## bare GaN (10-10) substrate, surface Ga atom (bonded to 3 N, and to Cl of the adsorbate; level with the adsorbate-free surface's top heavy atom) beside reacted HCl (split into Cl (on Ga) and H (on N)), coverage 1.01 × 10¹⁴ cm⁻²
r²SCAN+rVV10 results
remark: other products may be lower
Ga-N bond length (min): 1.94 angstrom
max. Ga-N bond distance: 1.95 angstrom
Ga–Cl bond length to the adsorbate: 2.17 angstrom